DFT results

Sn₂Ge₂SSe₇ [Pm], Al substitutional on Ge (AlGe) (next to 2 S and 4 Se), 1 in every 4 substituted / vdW-DF2 / substitution energy: -1.81 eV
SnTe [Pnma], Pb substitutional on Sn (PbSn), 1 in every 16 substituted / r2SCAN+rVV10 / substitution energy: -0.33 eV
K4Au2PSb [Amm2] / GGA-PBEsol / cell volume per atom: 30.3 A^3/atom
TaTi₅Sb₂ [P-4m2], neutral Ti-on-Ta antisite defect (TiTa), 32-atom supercell / HSE / mean density of states in a window of roughly ±0.4 eV centred on EF: 1.104 states/eV per atom
orthorhombic VBiO₄, (010)-oriented surface, 17.8-Å-thick slab / rMS-RPBEl (remark: doubtful: it includes the strain energy of another functional's geometry) / specific surface energy: 0.13 J m-2
ZrAg₃NaSe₂S₂ [Cmm2] / r2SCAN+rVV10 / hole effective mass (harmonic mean over directions): 0.694 m_0 / ΔE_mix vs. P-43m NaAg₃ZrSe₄ and P-43m NaAg₃ZrS₄: -2.764 meV/atom
Ru₅Nb₃B₂ [P4/mbm] / r²SCAN / mean density of states in a window of roughly ±0.4 eV centred on EF: 0.257 states/eV per atom
Nb3V2N5 [P-6m2], neutral V vacancy, 40-atom cell, from the pure elements / PET-OMat-S (machine-learned potential) / E_form: 3.82 eV
Ga₂In₂STe₅ [Cm] / HISS (remark: doubtful) / calculated widest gap in the density of states around EF: 0.911 eV / calculated occupied-unoccupied gap: 0.911 eV
ScSnO2 [R-3m], neutral Sc vacancy, 28-atom cell, from the pure elements / r2SCAN+SOC (remark: doubtful: it includes the strain energy of another functional's geometry) / E_form: 8.61 eV
W₃Si₅Ge [C2] / GGA-PBEsol / cell volume per atom: 13.6 A^3/atom
Sc3Rh2, (0001) film, about 11 Å thick, with Lu for the outermost Sc / r²SCAN / mean density of states in a window of roughly ±0.2 eV centred on EF: 0.752 states/eV per atom
orthorhombic CuGeO₃, Mg substitutional on Cu (MgCu), 25% Mg doping / PBEsol+U+D3 (remark: not the ground state) / net spin magnetization integrated over the cell: 3 μ_B / highest spin magnetic moment among all atomic sites: 0.696 μ_B
Au₁₅Pt [P-6m2], neutral Au vacancy (VAu) (site 1 of 5), 32-atom supercell / r²SCAN / average outward breathing displacement of the defect's nearest neighbours: -0.041 Å / maximum change in position of a host atom: 0.092 Å
Rh₁₄FeCr [P4/mmm], Pt substitutional on Rh (PtRh) (site 2 of 5), 1 in every 28 substituted / r²SCAN (remark: doubtful) / mean density of states in a window of roughly ±0.4 eV centred on EF: 1.143 states/eV per atom / spin polarization around the Fermi energy: 7.89 % / net spin magnetization integrated over the cell: 7.886 μ_B / highest spin magnetic moment among all atomic sites: 3.425 μ_B
AgCu₄Pd₂ [Cm] / EAM (force field) / bulk elastic modulus: 136 GPa